We ran DFT-PBEsol on YScSb2 [P-3m1] and found that its elastic constant C13 is 48.64 GPa, its elastic constant C33 is 135.7 GPa, its elastic constant C44 is 60.06 GPa, its Poisson's ratio ν_H in the Hill approximation is 0.261, its isotropic aggregate V_P is 4.551 km/s and its speed of sound (shear waves, polycrystal) is 2.589 km/s.